AgCs2NbS4 (space group Fddd), (011) facet by r²SCAN+rVV10 => γ_surf 0.21 J m⁻²
NiPtSi2 (space group P21/m), (11-1) facet, spin polarisation off by r²SCAN => γ_surf 1.45 J m⁻²
NiO4Te (space group P21/c), (010) facet by r²SCAN+U+rVV10 => γ_surf 1.40 J m⁻²
triclinic NiO6V2, (100) facet by r²SCAN+U => γ_surf 0.72 J m⁻²
Co5FeGa4 (space group P4/mmm), (111) facet by r²SCAN => γ_surf 1.90 J m⁻²
hcp Hf (space group P63/mmc), (11-21) facet by r²SCAN+rVV10 => γ_surf 2.33 J m⁻²
Nd3Ni2Sn7 (space group Cmmm), (151) facet, spin polarisation off by r²SCAN => γ_surf 0.76 J m⁻²
Ti3O5 (space group Cmcm), (023) surface by r²SCAN => γ_surf 0.88 J m⁻²
ordered Mg0.25Hg0.25Cd0.5Se (space group I-42m), (110) facet by r²SCAN => γ_surf 0.36 J m⁻²
HgS2Sc4 (space group Cmcm), (011) facet by r²SCAN+rVV10 => γ_surf 1.38 J m⁻²
CuNb2CS2 (space group P3m1), (0001) surface by r²SCAN => γ_surf 0.81 J m⁻²
GdPd3 (space group Pm-3m), (111) facet by r²SCAN => γ_surf 1.45 J m⁻²
Ge7Ti4Zn (space group I-4m2), (118) facet by DFT-LDA => γ_surf 1.55 J m⁻²
μ-Fe7W6, (10-11) facet by r²SCAN => γ_surf 3.15 J m⁻²
AsPrTe (space group Pnma), (111) facet by r²SCAN => γ_surf 0.69 J m⁻²
MgS3Zn2 (space group Cc), (33-1) facet by r²SCAN+rVV10 => γ_surf 0.71 J m⁻²
AgCd2GaS4 (space group I-42m), (101) facet by r²SCAN+rVV10 => γ_surf 0.62 J m⁻²
Au3Nb (space group P4/mmm), (001) facet by r²SCAN => γ_surf 1.05 J m⁻²
O9Sr2V5 (space group P4/mmm), (101) facet by r²SCAN => γ_surf 1.68 J m⁻²
BaMgO6SrW (space group F-43m), (110) facet by GGA-PBEsol => γ_surf 1.09 J m⁻²
TaW4 (space group I4/m), (210) facet by r²SCAN => γ_surf 3.67 J m⁻²
CaTi2Ir2 (space group I4/mmm), (001) surface by r²SCAN+rVV10 => γ_surf 1.64 J m⁻²
β-GeTe, (311) facet by r²SCAN (remark: perhaps lowered by a distortion) => γ_surf 0.24 J m⁻²
Fe3Ge (space group Fm-3m), (111) surface by r²SCAN => γ_surf 1.91 J m⁻²
CaSb4Te7 (space group P-3m1), (10-12) surface by r²SCAN+rVV10 => γ_surf 0.46 J m⁻²
O8Ta3 (space group Pmc21), (201) facet by r²SCAN => γ_surf 0.62 J m⁻²
CuIn3P2Te2 (space group P-4m2), (001) facet by r²SCAN (remark: may be polar) => γ_surf 0.88 J m⁻²
Au2KSn (space group Pnma), (100) facet by r²SCAN => γ_surf 0.38 J m⁻²
Mn3Al9Si (space group P63/mmc), (10-10) surface by r²SCAN => γ_surf 1.38 J m⁻²
AsOY2 (space group Pmmn), (103) facet by r²SCAN+rVV10 => γ_surf 1.29 J m⁻²
O9Pb2V3 (space group Cc), (111) facet by r²SCAN+U => γ_surf 0.57 J m⁻²
La2Zn5Al (space group Cmcm), (100) surface by r²SCAN+rVV10 => γ_surf 1.34 J m⁻²